First-principles data

Compound	Symmetry	System	Theory	Remark	WF [eV]
Co5Ge3	P63/mcm	(10-11) surface, 9.3 Å film	HSE06	doubtful	4.42
MgHf4In5	P4/mmm	(101) surface, 12.2 Å film	r2SCAN+D3(BJ)	-	3.71